{"formula": "ordered Hf0.2Ti0.8N", "sg": "R-3m", "case": "biaxially strained by -2% in the (0001) plane", "xc": "PET-OMAD-S (machine-learned potential)", "E_strain [meV atom⁻¹]": 10.86, "average in-plane normal stress (+ tensile, − compressive) [GPa]": -9.272}
{"formula": "3R-CuInO2", "case": "biaxially strained by +1% in the (10-10) plane", "xc": "HSEsol", "calculated smallest direct gap [eV]": 2.458}